DFT results

TaHf2CN2 [I4/mmm]
functional: r²SCAN-L
ΔE_f: -1.47 eV/atom